HSE06-D3(BJ)//r2SCAN+rVV10 predicts that the reaction Ru(PhEt)(Et-chd) → Ru(PhEt)* + Et-chd (Ru(PhEt)(Et-chd) = (1-ethyl-1,4-cyclohexadiene)(ethylbenzene)ruthenium) on clean a-HfO$_2$ surface (1.19 nm² surface unit cell) (remark: not checked against measurements; one patch of a glass that a learned potential made) has a reaction energy (from the separated reactants to the adsorbed products) of -1.74 eV, a reaction energy (from the separated reactants to the separated products) of -0.63 eV and a desorption energy of the gaseous product of 1.11 eV. rev-vdW-DF2//r2SCAN+rVV10 gives the reaction AlCl3 → AlCl* + Cl* + Cl* (in which further bonds part too) on clean (110) surface of molybdenum (1.12 nm² surface unit cell) (remark: not checked against measurements; other bonds change too) a reaction energy (from the separated reactants to the adsorbed products) of -3.55 eV. HSE06-D3(BJ)//r2SCAN+rVV10 predicts that the reaction O-H* + Hf(NMe2)4 → O-Hf(NMe2)3* + HNMe2 (Hf(NMe2)4 = tetrakis(dimethylamido)hafnium) at a full inhibitor layer of (dimethylamino)trimethylsilane (bound by SiMe3(NMe2) + H* → SiC3H9* + C2H7N; 2.8 per nm²) on wurtzite CoO(0001) with 5.7 bridging OH per nm² (a model of cobalt's native oxide) (1.40 nm² cell) (remark: not checked against measurements; a product has no bond to the surface, and might desorb; a surface atom is drawn up, over an unknown barrier) has a reaction energy (from the separated reactants to the separated products) of 1.67 eV. optB88-vdW//r2SCAN+rVV10 predicts that the reaction [C4H9S]* + MoO2Cl2 → Cl* + [C4H9S]MoO2Cl at a full inhibitor layer of butanethiol (bound by BuSH + NH2* → C4H9S* + NH3; 3.4 per nm²) on dimerized Si(100)-(2×1) slab bearing one NH$_2$ per dimer along one side of the row and one H per dimer along the other (1.18 nm² surface unit cell) (remark: not checked against measurements) has a reaction energy (from the separated reactants to the adsorbed products) of -0.71 eV and a reaction energy (from the separated reactants to the separated products) of 0.31 eV. r2SCAN+rVV10 predicts that the reaction RuO4 → RuO3* + O* at a full inhibitor layer of octylphosphonic acid (bound by OctPO3H2 → PC8H18O3* + ½ H2; 5.4 per nm²) on clean (111) surface of copper (1.48 nm² surface unit cell) (remark: not checked against measurements; the inhibitors move aside, over an unknown barrier) has a reaction energy (from the separated reactants to the adsorbed products) of -0.15 eV. r2SCAN+rVV10 gives the reaction C3H9OSi* + H2O → C3H10OSi + OH* at a full inhibitor layer of (dimethylamino)trimethylsilane (bound by SiMe3(NMe2) + H* → SiC3H9* + C2H7N; 2.5 per nm²) on disordered RuO2 layer on Ru(0001), with 3.8 OH per nm² (a model of ruthenium's native oxide) (1.57 nm² cell) (remark: this method missed its lab check on layers' densities and losses; one patch of a glass that a learned potential made) a reaction energy (from the separated reactants to the separated products) of 0.67 eV. r2SCAN+rVV10 gives the reaction SiMe2(C2H4CF3)(NMe2) → SiMe2(C2H4CF3)* + NMe2* (SiMe2(C2H4CF3)(NMe2) = (dimethylamino)dimethyl(3,3,3-trifluoropropyl)silane) on bare TiN(100) (1.16 nm² cell) (remark: not checked against measurements) a reaction energy (from the separated reactants to the adsorbed products) of -0.68 eV. rev-vdW-DF2//r2SCAN+rVV10 gives the reaction Ru(tmm)(CO)3 → Ru(tmm)(CO)2* + CO (Ru(tmm)(CO)3 = tricarbonyl(trimethylenemethane)ruthenium) on germanium (100) surface, 2×1 dimer reconstruction, with one hydrogen atom on each dimer atom (1.28 nm² surface unit cell) (remark: not checked against measurements) a reaction energy (from the separated reactants to the adsorbed products) of 0.46 eV, a reaction energy (from the separated reactants to the separated products) of 0.56 eV and a desorption energy of the gaseous product of 0.09 eV. optB88-vdW//r2SCAN+rVV10 gives the reaction Ru(EtCp)(NC4H4) → Ru(NC4H4)* + EtCp* (Ru(EtCp)(NC4H4) = (ethylcyclopentadienyl)(pyrrolyl)ruthenium) on clean (111) surface of platinum (1.07 nm² surface unit cell) (remark: not checked against measurements; its electronic state is in doubt) a reaction energy (from the separated reactants to the adsorbed products) of -2.29 eV. rev-vdW-DF2//r2SCAN+rVV10 gives the reaction O-[C4H12NSi]* + MoCl5 → O-MoCl4* + [C4H12NSi]Cl at a full inhibitor layer of bis(dimethylamino)dimethylsilane (bound by SiMe2(NMe2)2 + H* → SiC4H12N* + C2H7N; 2.0 per nm²) on β-Si$_3$N$_4$(0001) surface terminated with 6.0 OH nm⁻² and 6.0 NH nm⁻² (1.50 nm² surface unit cell) (remark: not checked against measurements; the slab has a lower form) a reaction energy (from the separated reactants to the adsorbed products) of 0.36 eV. optB88-vdW//r2SCAN+rVV10 gives the reaction AlHMe2 → AlC2H6* + H* (AlHMe2 = hydridodimethylaluminium) on a-SiO$_2$ slab with 4.1 surface OH per nm² (1.45 nm² surface unit cell) (remark: not checked against measurements; one patch of a glass that a learned potential made; the slab has a lower form) a reaction energy (from the separated reactants to the adsorbed products) of -2.26 eV. HSE06-D3(BJ)//r2SCAN+rVV10 gives the reaction [C2H5O]* + MoCl5 → Cl* + [C2H5O]MoCl4 at a full inhibitor layer of ethanol (bound by EtOH + OH* → C2H5O* + H2O; 4.5 per nm²) on hydroxylated monoclinic ZrO$_2$($\bar{1}$11) with 4.5 bridging OH nm⁻² (1.33 nm² surface unit cell) (remark: not checked against measurements) a reaction energy (from the separated reactants to the separated products) of -0.67 eV. optB88-vdW//r2SCAN+rVV10 predicts that the reaction O-H* + MoCl5 → O-MoCl4* + HCl at a full inhibitor layer of bis(dimethylamino)dimethylsilane (bound by SiMe2(NMe2)2 + H* → SiC4H12N* + C2H7N; 2.0 per nm²) on amorphous MoO$_3$ slab with a surface OH density of 4.1 per nm², modeling the native oxide on molybdenum (1.46 nm² surface unit cell) (remark: not checked against measurements; one patch of a glass that a learned potential made) has a reaction energy (from the separated reactants to the adsorbed products) of -0.91 eV and a reaction energy (from the separated reactants to the separated products) of -0.57 eV. HSE06-D3(BJ)//r2SCAN+rVV10 gives the reaction Co(C5H5)* + H2 → CoH* + CpH on Cu2O(100) with 5.6 bridging OH per nm² (a model of copper's native oxide), carrying the product of O-H* + CoCp2 → O-Co(C5H5)* + CpH (1.43 nm² surface unit cell) (remark: not checked against measurements; its electronic state is in doubt; the precursor's own reaction is doubtful) a reaction energy (from the separated reactants to the separated products) of 1.87 eV and a desorption energy of the gaseous product of 1.00 eV. r2SCAN+rVV10 predicts that the reaction O-H* + HfCp(NMe2)3 → O-Hf(C5H5)(NMe2)2* + HNMe2 (HfCp(NMe2)3 = (cyclopentadienyl)tris(dimethylamido)hafnium) on hydroxylated w-ZnO(0001) with 5.6 bridging OH nm⁻² (1.08 nm² surface unit cell) (remark: not checked against measurements; other bonds change too; the polar slab has an unscreened field) has a reaction energy (from the separated reactants to the adsorbed products) of -2.72 eV, a reaction energy (from the separated reactants to the separated products) of -2.41 eV and a desorption energy of the gaseous product of 0.30 eV. rev-vdW-DF2//r2SCAN+rVV10 predicts that the reaction [C6H6N]* + HfCp2Me2 → Me* + [C6H6N]Hf(C5H5)2Me* (HfCp2Me2 = bis(cyclopentadienyl)dimethylhafnium) at a full inhibitor layer of aniline (bound by aniline → C6H6N* + ½ H2; 1.9 per nm²), less one molecule per cell, on clean (0001) surface of ruthenium (1.57 nm² surface unit cell) (remark: not checked against measurements) has a reaction energy (from the separated reactants to the adsorbed products) of -1.55 eV.